reaction Rh(C2H4)2(acac)* → Rh(CH3C(O)CHC(CH2)O)(C2H4)2* + H* on Rh(111) precovered with 6.4 CH3 per nm², 1.57 nm² cell, acac: acetylacetonate
functional: RPBE//rev-vdW-DF2
remark: the barrier may be too high, as the path starts above the reactants' lowest state; any barrier to entering the layer is left out
ETS relative to the gas-phase reactant: 3.20 eV

reaction Ru(C2H5)Cp(CO)2* → RuCp(CO)2* + C2H5* on Ru(10-15) precovered with 8.9 CO per nm², 1.69 nm² surface supercell
functional: RPBE//rev-vdW-DF2
remark: the barrier may be far too high, as the path may not begin at the reactant's lowest pose; any barrier to entering the layer is left out
ETS relative to the gas-phase reactant: 2.77 eV

reaction Mo(CH2CHCH2)Cp(CO)2* → Mo(CH2CHCH2)Cp(CO)* + CO* on Mo(321) precovered with 6.6 CO per nm², 1.67 nm² surface supercell
functional: RPBE//rev-vdW-DF2
remark: the saddle has no imaginary mode on a rigid slab; any barrier to entering the layer is left out; the saddle is mainly another motion than the bond's breaking
ETS relative to the gas-phase reactant: -0.41 eV

IrF₆(ads) → IrF₅(ads) + F(ads) on Ir(211) at a CO precoverage of 7.3 nm⁻², 1.09 nm² surface supercell
functional: r2SCAN+rVV10//rev-vdW-DF2
remark: the same calculation in rev-vdW-DF2 missed its lab check on clean surfaces' barriers; the layer has a lower arrangement that the search missed; the barrier may be too high, as the path starts above the reactants' lowest state; the layer rearranges into a higher form than its reference, and a lower one may exist; any barrier to entering the layer is left out
ETS relative to the gas-phase reactant: -2.38 eV